Calculations on orthorhombic CuAlGaO4 in No. 74 with PBEsol yield an isotropic Poisson ratio (VRH) of 0.360, a polycrystalline P-wave velocity of 6.996 km s⁻¹, a speed of sound (shear waves, polycrystal) of 3.269 km s⁻¹ and a Debye temperature Θ_D from the average sound velocity of 511.1 K.
With LDA, we obtain for cubic Pb3SnO in No. 221 an isotropic Poisson ratio (VRH) of 0.348, a polycrystalline P-wave velocity of 3.074 km s⁻¹, a speed of sound (shear waves, polycrystal) of 1.485 km s⁻¹ and a Debye temperature Θ_D from the average sound velocity of 171.9 K.
Calculations on cubic Ag3BiSe4 in No. 215 with PBEsol yield an isotropic Poisson ratio (VRH) of 0.428, a polycrystalline P-wave velocity of 3.192 km s⁻¹, a speed of sound (shear waves, polycrystal) of 1.129 km s⁻¹ and a Debye temperature Θ_D from the average sound velocity of 126.8 K.
In the lab, InP (F-43m) shows a Poisson's ratio of 0.36, a microindentation hardness of 4.1 GPa, a longitudinal speed of sound of 4.99 km/s, a transverse speed of sound of 3.1 km/s (zincblende, 300 K) and a Debye temperature of 321 K (zincblende, 0 K). With PBEsol, we obtain for zinc-blende InP in F-43m an isotropic Poisson ratio (VRH) of 0.291, a Vickers hardness H_V from an empirical formula of 4.888 GPa, a polycrystalline P-wave velocity of 4.801 km s⁻¹, a speed of sound (shear waves, polycrystal) of 2.606 km s⁻¹ and a Debye temperature Θ_D from the average sound velocity of 294.5 K.
Calculations on orthorhombic HfNb2Mo in No. 71 with PBEsol yield an isotropic Poisson ratio (VRH) of 0.352, a polycrystalline P-wave velocity of 4.827 km s⁻¹, a speed of sound (shear waves, polycrystal) of 2.306 km s⁻¹ and a Debye temperature Θ_D from the average sound velocity of 296.2 K.
With PBEsol, we obtain for orthorhombic Pt2AgZn in No. 25 an isotropic Poisson ratio (VRH) of 0.382, a polycrystalline P-wave velocity of 4.028 km s⁻¹, a speed of sound (shear waves, polycrystal) of 1.762 km s⁻¹ and a Debye temperature Θ_D from the average sound velocity of 240.2 K.
With PBEsol, we obtain for RbTcF6 in Fm-3m an isotropic Poisson ratio (VRH) of 0.348.
With PBEsol, we obtain for NbIrSn in F-43m an isotropic Poisson ratio (VRH) of 0.325, a polycrystalline P-wave velocity of 5.036 km s⁻¹, a speed of sound (shear waves, polycrystal) of 2.563 km s⁻¹ and a Debye temperature Θ_D from the average sound velocity of 317.6 K.
Calculations on cubic Nb3CrC4 in No. 221 with PBEsol yield an isotropic Poisson ratio (VRH) of 0.229, a polycrystalline P-wave velocity of 8.765 km s⁻¹, a speed of sound (shear waves, polycrystal) of 5.195 km s⁻¹ and a Debye temperature Θ_D from the average sound velocity of 780.9 K.
With PBEsol, we obtain for cubic Sr2ScNbO6 in No. 225 an isotropic Poisson ratio (VRH) of 0.253, a polycrystalline P-wave velocity of 7.520 km s⁻¹, a speed of sound (shear waves, polycrystal) of 4.327 km s⁻¹ and a Debye temperature Θ_D from the average sound velocity of 607.0 K.
Calculations on NbV2N in C2/m with PBEsol yield an isotropic Poisson ratio (VRH) of 0.305, a polycrystalline P-wave velocity of 7.289 km s⁻¹, a speed of sound (shear waves, polycrystal) of 3.859 km s⁻¹ and a Debye temperature Θ_D from the average sound velocity of 558.5 K.
With PET-OMAD-S (machine-learned potential), we obtain for CsCl-type RuHf an isotropic Poisson ratio (VRH) of 0.286, a polycrystalline P-wave velocity of 4.823 km s⁻¹, a speed of sound (shear waves, polycrystal) of 2.643 km s⁻¹ and a Debye temperature Θ_D from the average sound velocity of 344.6 K.
With PBEsol, we obtain for cubic Ca2PtPd in No. 225 an isotropic Poisson ratio (VRH) of 0.358, a polycrystalline P-wave velocity of 3.657 km s⁻¹, a speed of sound (shear waves, polycrystal) of 1.721 km s⁻¹ and a Debye temperature Θ_D from the average sound velocity of 210.9 K.
With PBEsol, we obtain for orthorhombic Y2AuCu in No. 38 an isotropic Poisson ratio (VRH) of 0.405, a polycrystalline P-wave velocity of 3.570 km s⁻¹, a speed of sound (shear waves, polycrystal) of 1.427 km s⁻¹ and a Debye temperature Θ_D from the average sound velocity of 171.7 K.
With vdW-DF2, we obtain for cubic HfAu3S4 in No. 215 an isotropic Poisson ratio (VRH) of 0.358, a polycrystalline P-wave velocity of 2.371 km s⁻¹, a speed of sound (shear waves, polycrystal) of 1.114 km s⁻¹ and a Debye temperature Θ_D from the average sound velocity of 119.2 K.
Calculations on orthorhombic La2PdSi in No. 38 with PBEsol yield an isotropic Poisson ratio (VRH) of 0.362, a polycrystalline P-wave velocity of 3.610 km s⁻¹, a speed of sound (shear waves, polycrystal) of 1.681 km s⁻¹ and a Debye temperature Θ_D from the average sound velocity of 193.3 K.
With PBEsol, we obtain for cubic V2Rh in No. 227 an isotropic Poisson ratio (VRH) of 0.319, a polycrystalline P-wave velocity of 6.315 km s⁻¹, a speed of sound (shear waves, polycrystal) of 3.253 km s⁻¹ and a Debye temperature Θ_D from the average sound velocity of 462.1 K.
With HISS, we obtain for cubic TiPd7 in No. 225 an isotropic Poisson ratio (VRH) of 0.330, a polycrystalline P-wave velocity of 5.041 km s⁻¹, a speed of sound (shear waves, polycrystal) of 2.538 km s⁻¹ and a Debye temperature Θ_D from the average sound velocity of 345.1 K.
Calculations on MgY3N in Pm-3m with HSEsol yield an isotropic Poisson ratio (VRH) of 0.231, a polycrystalline P-wave velocity of 5.722 km s⁻¹, a speed of sound (shear waves, polycrystal) of 3.383 km s⁻¹ and a Debye temperature Θ_D from the average sound velocity of 394.2 K.
With HSE06, we obtain for cubic Ba2AlSbO6 in No. 225 an isotropic Poisson ratio (VRH) of 0.247, a polycrystalline P-wave velocity of 6.623 km s⁻¹, a speed of sound (shear waves, polycrystal) of 3.841 km s⁻¹ and a Debye temperature Θ_D from the average sound velocity of 546.0 K.
Calculations on cubic MgZr3N in No. 221 with LDA yield an isotropic Poisson ratio (VRH) of 0.280, a polycrystalline P-wave velocity of 6.399 km s⁻¹, a speed of sound (shear waves, polycrystal) of 3.535 km s⁻¹ and a Debye temperature Θ_D from the average sound velocity of 451.1 K.
With PBEsol, we obtain for CaLaPdCu in Amm2 an isotropic Poisson ratio (VRH) of 0.332, a polycrystalline P-wave velocity of 3.689 km s⁻¹, a speed of sound (shear waves, polycrystal) of 1.849 km s⁻¹ and a Debye temperature Θ_D from the average sound velocity of 215.4 K.
Calculations on Sc2HfCu2 in P-3m1 with PBEsol yield an isotropic Poisson ratio (VRH) of 0.355, a polycrystalline P-wave velocity of 4.280 km s⁻¹, a speed of sound (shear waves, polycrystal) of 2.028 km s⁻¹ and a Debye temperature Θ_D from the average sound velocity of 255.5 K.
With PBEsol, we obtain for LuScGe2 in Amm2 an isotropic Poisson ratio (VRH) of 0.238, a polycrystalline P-wave velocity of 4.760 km s⁻¹, a speed of sound (shear waves, polycrystal) of 2.792 km s⁻¹ and a Debye temperature Θ_D from the average sound velocity of 342.3 K.
With PBEsol, we obtain for PtTiCu2 in Cmmm an isotropic Poisson ratio (VRH) of 0.357, a polycrystalline P-wave velocity of 4.805 km s⁻¹, a speed of sound (shear waves, polycrystal) of 2.268 km s⁻¹ and a Debye temperature Θ_D from the average sound velocity of 319.7 K.
Calculations on ZrNbAl4 in F-43m with PBEsol yield an isotropic Poisson ratio (VRH) of 0.206, a polycrystalline P-wave velocity of 7.311 km s⁻¹, a speed of sound (shear waves, polycrystal) of 4.448 km s⁻¹ and a Debye temperature Θ_D from the average sound velocity of 575.5 K.
Calculations on Ti6ZnAl in Pm-3 with HSE06 yield an isotropic Poisson ratio (VRH) of 0.245, a polycrystalline P-wave velocity of 6.616 km s⁻¹, a speed of sound (shear waves, polycrystal) of 3.843 km s⁻¹ and a Debye temperature Θ_D from the average sound velocity of 500.2 K.
With PBEsol, we obtain for Mg2Sc6N in Fm-3m an isotropic Poisson ratio (VRH) of 0.237, a polycrystalline P-wave velocity of 6.389 km s⁻¹, a speed of sound (shear waves, polycrystal) of 3.752 km s⁻¹ and a Debye temperature Θ_D from the average sound velocity of 451.7 K.
With r²SCAN, we obtain for zinc-blende magnesium selenide (under 1.5 GPa) an isotropic Poisson ratio (VRH) of 0.359, a polycrystalline P-wave velocity of 4.865 km s⁻¹, a speed of sound (shear waves, polycrystal) of 2.282 km s⁻¹ and a Debye temperature Θ_D from the average sound velocity of 260.0 K.
Calculations on cubic CsRbSe in No. 216 with LDA yield an isotropic Poisson ratio (VRH) of 0.364, a polycrystalline P-wave velocity of 2.678 km s⁻¹, a speed of sound (shear waves, polycrystal) of 1.237 km s⁻¹ and a Debye temperature Θ_D from the average sound velocity of 119.2 K.
With PBEsol, we obtain for cubic Ti4O in No. 221 an isotropic Poisson ratio (VRH) of 0.272, a polycrystalline P-wave velocity of 7.502 km s⁻¹, a speed of sound (shear waves, polycrystal) of 4.198 km s⁻¹ and a Debye temperature Θ_D from the average sound velocity of 579.0 K.
As measured, AgI (B3, F-43m) has a transverse speed of sound of 0.86 km/s (polycrystal). As measured, AgI (phase not stated) has a longitudinal speed of sound of 2.29 km/s (298 K). As measured, AgI (zincblende, F-43m) has a Debye temperature of 134 K. As measured, AgI (β, P63mc) has a Poisson's ratio of 0.4. Calculations on AgI in Fm-3m with r²SCAN yield an isotropic Poisson ratio (VRH) of 0.362, a polycrystalline P-wave velocity of 2.843 km s⁻¹, a speed of sound (shear waves, polycrystal) of 1.321 km s⁻¹ and a Debye temperature Θ_D from the average sound velocity of 144.7 K.